a-InZnO (In:Zn = 2:1), O atom (bonded to 3 In; 2.73 Å from the defect) at an O vacancy with one H 2.5 Å away (charge -1; as H on metal; the missing O was bonded to 4 In; the metals nearest to the vacant site are In at 1.6 Å, In at 1.9 Å, In at 2.4 Å, In at 2.6 Å and Zn at 3.6 Å) by LAK on r²SCAN geometries (remark: such values missed their lab check; a learned potential made the glass; it may ionize in a larger cell; metals trap two of the electrons, and in HSE06 such forms are almost never as stable as charge +1) => oxygen-17 quadrupolar coupling C_Q 3.39 MHz